Simulation summary

NiZrVN₂ [No. 107] by DFT-r2SCAN => max. atomic moment 1.46 μB, magnetisation μ0M 0.00 T, absolute value of the spin polarization at EF 0.0 %, energy by which FM order is favored over the best competing order -130 meV per magnetic atom
Be₂As₂Te [No. 17] by DFT-r2SCAN => calculated energy band gap 1.42 eV
lithium metathiogermanate (Li₂GeS₃) [No. 12] by DFT-r2SCAN (remark: without LO-TO splitting) => maximum zone-center phonon frequency (no LO-TO splitting) 384 cm^-1
rock-salt KBr [Fm-3m] by vdW-DF-cx => calculated energy band gap 4.50 eV; vs lab value: band gap = 7.6 eV
rock-salt potassium hydride by DFT-HSE06 => calculated energy band gap 4.51 eV
Mg₂TaN₃ [No. 9] by DFT-r2SCAN => ΔEf -1.31 eV per atom
elpasolite Cs₂KVF₆ by PET-OMat => isochore slope dP/dT at 300 K computed with a machine-learned force field 2.68 MPa/K
half-Heusler MgNiSb by r2SCAN+rVV10 => V/N 18.1 A^3/atom